Computed values

[SevenNet-l3i5 (machine-learned potential)] Cd2Sn2AsSb3 (C2), +3% uniaxial strain along [100], other dimensions held: E(ε) − E(0) = 4.906 meV atom⁻¹, uniaxial normal stress (compression negative) = 1.487 GPa
[rMS-RPBEl] ordered SrZr₀.₅Ti₀.₅O₃ (C2/m), (001) biaxial strain, ε = +1.6%: E(ε) − E(0) = 5.640 meV atom⁻¹, ⟨σ_∥⟩ (tension positive) = 4.487 GPa
[PBEsol] ordered Cd₀.₅Hg₀.₅S₀.₅Te₀.₅ (Pmm2), (001) biaxial strain, ε = -0.8%: E(ε) − E(0) = 0.508 meV atom⁻¹, ⟨σ_∥⟩ (tension positive) = -0.348 GPa
[CHGNet 0.3.0 (machine-learned potential)] FeB (iron monoboride) (Cmcm), under +4.5% shear between [100] and [001]: E(ε) − E(0) = 2.882 meV atom⁻¹, shearing stress = 2.980 GPa